Simulation summary

DFT (r2SCAN) run on AlAu2Ca (Pnma) finished: a-axis lattice constant = 7.512 Å, length of lattice vector b = 7.101 Å, unit-cell parameter c = 6.131 Å, density ρ = 9.363 g/cm³, nearest-neighbor distance averaged over all atoms = 2.713 Å, minimum interatomic distance = 2.586 Å
DFT (r2SCAN) run on NiSi3Zr2 (Fmmm), point defect Ta_Zr (next to 2 Ni and 10 Si), 1 in 8 finished: a-axis lattice constant = 7.310 Å, length of lattice vector b = 7.688 Å, unit-cell parameter c = 13.32 Å, average bond length at the dopant site (12 nearest neighbors) = 2.877 Å, lattice volume change on a per-atom basis = -1.488 %
DFT (r2SCAN) run on Al6MnTa6 (R-3m), vanadium atom occupying a tantalum lattice site (14-fold site), 1 in 24 (remark: not the ground state) finished: a-axis lattice constant = 5.112 Å, unit-cell parameter c = 27.28 Å, ⟨dNN⟩ at the dopant site = 2.379 Å, lattice volume change on a per-atom basis = -0.556 %
DFT (r2SCAN) run on Al3AsInSb3 (P1), point defect Se_As, 1 in 4 finished: a-axis lattice constant = 4.383 Å, length of lattice vector b = 7.509 Å, unit-cell parameter c = 7.542 Å, average bond length at the dopant site (4 nearest neighbors) = 2.646 Å, lattice volume change on a per-atom basis = 0.905 %
DFT (r2SCAN) run on CuGeO3, Li substituting for Cu in a sheet, 1 in 6 finished: a-axis lattice constant = 2.918 Å, length of lattice vector b = 11.12 Å, thickness between the outermost atoms = 6.295 Å, average bond length at the dopant site (4 nearest neighbors) = 2.024 Å, relative change in area per atom = -0.057 %
DFT (r2SCAN) run on alpha-germanium telluride, point defect Rh_Ge, 1 in 16 finished: a-axis lattice constant = 4.162 Å, unit-cell parameter c = 10.70 Å, average bond length at the dopant site (6 nearest neighbors) = 2.808 Å, lattice volume change on a per-atom basis = -4.771 %
DFT (r2SCAN) run on IrV3Zr2 (R-3m), point defect Pt_Ir, 25% Pt finished: a-axis lattice constant = 5.172 Å, unit-cell parameter c = 12.85 Å, average bond length at the dopant site (6 nearest neighbors) = 2.637 Å, lattice volume change on a per-atom basis = 0.251 %
DFT (r2SCAN) run on SrCuGaN (P4/nmm) finished: a-axis lattice constant = 3.786 Å, unit-cell parameter c = 9.574 Å, density ρ = 5.685 g/cm³, nearest-neighbor distance averaged over all atoms = 2.185 Å, minimum interatomic distance = 1.828 Å
DFT (r2SCAN) run on Ag6BiMg (P-6m2), point defect Cd_Mg, 1 in 6 finished: a-axis lattice constant = 6.077 Å, unit-cell parameter c = 4.798 Å, average bond length at the dopant site (12 nearest neighbors) = 3.015 Å, lattice volume change on a per-atom basis = 0.069 %
DFT (r2SCAN) run on Al2Ga3InP6 (Pmm2) finished: a-axis lattice constant = 3.905 Å, length of lattice vector b = 3.910 Å, unit-cell parameter c = 16.64 Å
DFT (r2SCAN) run on GeNiPd (P4/nmm), point defect Pb_Ni, 1 in 8 finished: a-axis lattice constant = 3.706 Å, unit-cell parameter c = 6.283 Å, average bond length at the dopant site (8 nearest neighbors) = 2.719 Å, lattice volume change on a per-atom basis = 6.554 %
DFT (r2SCAN) run on Cr3V (P4/mmm) finished: a-axis lattice constant = 4.046 Å, unit-cell parameter c = 2.862 Å